First-principles data

1. gaseous SbH2(OtBu)⁻, doublet, anion of: (tert-butoxo)dihydridoantimony: ωB97X-D3(BJ) shortest central atom–ligand distance d(Sb–H) 1.716 angstrom, max. central atom-ligand distance d(Sb-H) 1.811 angstrom, Sb–O distance 2.276 angstrom, H-Sb-H bond angle 85 deg, H-Sb-O bond angle (min.) 85 deg, θ_max(H–Sb–O) 142 deg